{"formula": "hexagonal yttrium sesquioxide", "sg": "P-3m1, no. 164", "xc": "revPBE", "remark": "doubtful: it includes the strain energy of another functional's geometry", "energy difference ΔE with respect to the Ia-3 phase [meV/atom]": 83.71}